HSE06 predicts that the Sn-O pair (Sn(Hf)–O(i)) in monoclinic HfO2 in P21/c (charge state +1, total spin 1/2, approximate point group C1) has a net spin magnetization summed over all Hf sites of -0.02 electrons, a net spin magnetization summed over all O sites of 1.02 electrons and a net spin magnetization summed over all Sn sites of 0.00 electrons.